Computed values

At the harmonic transition-state theory on r2SCAN+rVV10//rev-vdW-DF2 level, ZnCl₂(ads) → ZnCl(ads) + Cl(ads) on the Ni(111) surface (remark: the same calculation in rev-vdW-DF2 missed its lab check on barriers) shows a log10 k_fwd (s⁻¹) at 200 °C of 12.0, a log10 k_fwd (s⁻¹) at 300 °C of 12.1, a log10 k_fwd (s⁻¹) at 400 °C of 12.1, a log₁₀(k_−1/s⁻¹), reverse step, per site with θ = 1 for each reacting adsorbate, T = 300 °C of 8.0 and a common logarithm of the reaction probability per molecule striking the surface from the gas at 300 °C of 0.0.
According to optB88-vdW//rev-vdW-DF2, surface decomposition of SiBr₂I* to SiBrI* + Br* on the Si termination of tetragonal-phase WSi₂(112) (remark: not checked against measurements) has a ΔE_rxn (species adsorbed separately) of -0.44 eV.
At the rev-vdW-DF2 level, the reaction between surface-bound AlCl and H that leaves Al and HCl adsorbed on the (0001) plane of ruthenium (remark: this method missed its lab check; no saddle was found on the path) shows an energy of the highest point on the proposed path relative to the reactants adsorbed separately of 2.19 eV.
According to HSE06 (partly with r2SCAN force constants) + T-matrix and Boltzmann transport, a Sb-on-Ga substitution in cubic gallium monoarsenide (q = +2, n_def = 1 × 10²⁰ cm⁻³, no scattering by free carriers) (remark: the same calculation in r2SCAN missed its lab check on dopants that give free carriers; the defect's scattering is probably a little low; the change in the bonds probably reaches beyond the atoms calculated; from a small supercell, whose images affect the defect strongly) has a phonon thermal conductivity at 300 K with mean free paths limited to 20 nm by boundary scattering of 6.26 W/(m·K), a phonon thermal conductivity at 300 K with mean free paths limited to 100 nm by boundary scattering of 13.5 W/(m·K) and a phonon thermal conductivity at 300 K with mean free paths limited to 1000 nm by boundary scattering of 25.1 W/(m·K).
According to LAK on r2SCAN geometries, the 78 O atoms in amorphous gallium zinc oxide with an atomic Ga:Zn ratio of 1:5 (pristine, quenched model 2) (remark: such values missed their lab check; a learned potential made the glass) has a mean absolute C_Q(¹⁷O) (all sites) of 2.89 MHz, a mean absolute ¹⁷O C_Q of the 23 OM3 sites (M = metal) of 4.18 MHz and a mean absolute ¹⁷O C_Q of the 54 OM4 sites (M = metal) of 2.37 MHz.
According to PBEsol on HSE06 geometries, a P vacancy in zincblende indium monophosphide (charge +2, spin 1/2, about C3v symmetry, nucleus: In with 4 P at 2.55 to 2.59 Å, 3.99 Å from the atom with the most spin, mean of 3 alike) (remark: this charge is never the stable one) has a ∫(ρ↑ − ρ↓) dV over the atom's Voronoi cell of 0.005 electrons.
At the HSE06 on r2SCAN+rVV10 geometries level, w-Al₀.₆₇Sc₀.₃₃N:Y with Y at 8.33% of cation sites ((0001) film, +2% biaxial strain, one Al₂₈Sc₁₆Y₄N₄₈ SQS, lowest-barrier unconstrained switching path found, 48 f.u.) (remark: not checked against measurements) shows an activation barrier for ferroelectric switching of 41.1 meV per formula unit.
At the DFT-r2SCAN level, an O vacancy in amorphous Ga-Zn oxide (Ga:Zn = 5:1) (174-atom sample no. 1) (remark: a learned potential made the glass; not checked against measurements; the RPA puts such levels lower in energy; corrected for the glass's own relaxation) shows a (+2/0) charge transition level below the conduction band minimum, between the most stable site of each charge state of 0.00 eV.
At the rev-vdW-DF2 level, N_S in free-standing monolayer 2H-WS₂ under 4% biaxial tensile strain (remark: not checked against measurements) shows a formation energy in the neutral charge state with gas-phase N₂ and α-S as references of 1.81 eV.
According to r2SCAN + T-matrix and Boltzmann transport, Sb on Al's site in zinc-blende AlAs (space group F-43m) (charge +2, no free-carrier scattering, 1e20 defects/cm³) (remark: this method missed its lab check on dopants that give free carriers; the defect's scattering is probably a little low) has a κL (300 K, defect IFC perturbation only) of 62.6 W/(m·K).
At the RPBE on rescaled r2SCAN geometries level, a free-standing 1.01 nm thick (0001) film of TaN (space group P-6m2) (7 atomic layers, both faces Ta-terminated) (remark: functionals differ widely on its moments) shows a N(EF) of 0.477 states/(eV atom).
At the transition-state theory on HSE06-D3(BJ)//r2SCAN+rVV10 level, HfCl4 adsorbed on a full inhibitor layer of benzoic acid (bound by PhCOOH + NH2* → C7H5O2* + NH3; 4.3 per nm²), less one molecule per cell, on amorphous Si₃N₄ film surface with NH₂ and NH site densities of 4.3 and 4.3 nm⁻², respectively (1.16 nm² periodic slab model) (remark: not checked against measurements; one patch of a glass that a learned potential made; the slab has a lower form; with estimated vibrations) shows an activation energy of non-dissociative desorption at 250 °C (Arrhenius) of 0.65 eV, a log10(k_des/s⁻¹) for molecular desorption at 150 °C of 8.7, a log10(k_des/s⁻¹) for molecular desorption at 250 °C of 10.2 and a log10(k_des/s⁻¹) for molecular desorption at 350 °C of 11.2.